Computed values

Formula	Functional	Permanent dipole difference of the optical transition [D]
strained hBN:C [C_B at (0,-1), (0,0) + C_N at (0,-1), (0,1), ε = (+1%, +1%)]	r²SCAN Berry phase and orbital centroids	21.5